Within rev-vdW-DF2, the reaction SiH3CH2CHCH2* → CH2CHCH2* + SiH3* on Co/Si-terminated CoSi2(110) (remark: not checked against measurements) is found to have a reaction energy (each species adsorbed separately) of -0.55 eV.

Within RPBE//rev-vdW-DF2, the reaction CNH2* → NH2* + C* on Al-terminated D023-ZrAl3(110) (remark: not checked against measurements) is found to have a reaction energy (each species adsorbed separately) of -0.96 eV.

Within RPBE//rev-vdW-DF2, Ti(CH3)2(a) → Ti(CH3)(a) + CH3(a), Ti5Si3(0001), Si/Ti termination (remark: this method puts whole depositions too far uphill; the program warned about an electronic state) is found to have a reaction energy (each species adsorbed separately) of -0.42 eV.

the reaction Ti(CH3)Cp2* → TiCp2* + CH3* on Si-terminated TiSi(210) (axes b < c < a) was studied in optB88-vdW//rev-vdW-DF2 (remark: this method puts whole depositions too far uphill; the surface itself rearranges), where its reaction energy (each species adsorbed separately) equals 0.12 eV.

Within rev-vdW-DF2, the reaction N2H4* → 2 NH2* on Mo(321) precovered with 1.2 PhEt per nm² (1.67 nm² cell, PhEt: ethylbenzene) (remark: not checked against measurements) is found to have a reaction energy (each species adsorbed separately) of -3.55 eV.

The reaction Ga-O + HF → Ga-F + H-O of one molecule with one Ga-O bond in a-Ga2O3 (lowest-lying among such bonds considered) was studied in PBE0-D3(BJ) on r2SCAN+rVV10 geometries (remark: the same calculation in r2SCAN+rVV10 missed its lab check on reaction energies; a learned potential made the glass; the search is unsure in glasses with a metal; the attacked bond doesn't fully break), where its reaction energy (from the free gas and the empty glass, negative if favourable) equals -1.62 eV.

The reaction C2H5* → H* + C2H4(g) (β-hydride elimination; the group's β H atom goes to the Si atom that bore the alkyl) at the two atoms of one dimer (Si-C2H5 and Si-H) on otherwise H-terminated 3C-SiC(001)-(2×1) surface (1.52 nm² surface cell) was studied in rev-vdW-DF2//r2SCAN+rVV10 (remark: not checked against measurements; other bonds change too), where its reaction energy (to the separated products) equals 2.76 eV, its reaction energy (to the adsorbed products, before desorption) equals 2.57 eV and its desorption energy of the gaseous product equals 0.19 eV.

Within r2SCAN on r2SCAN+rVV10 geometries, the reaction Te-O + H2O → Te-OH + H-O of one molecule with one Te-O bond in a-TeO2 (for one 2.11 Å Te–O bond chosen for its low-energy transition state, attacked Te coordinated by 4 O, leaving O by 2 Te, Te–O–Te angle 125°) (remark: the same calculation in r2SCAN+rVV10 missed its lab check on reaction energies; a learned potential made the glass; other bonds change too) is found to have a reaction energy (from the free gas and the empty glass, negative if favourable) of 0.23 eV.